crystal	space group	theory	ΔH_mix relative to RbCuO₂ (Cmcm) and RbAuO₂ (Cmcm) [meV per atom]
Rb2CuAuO4	Amm2	HSE	11.36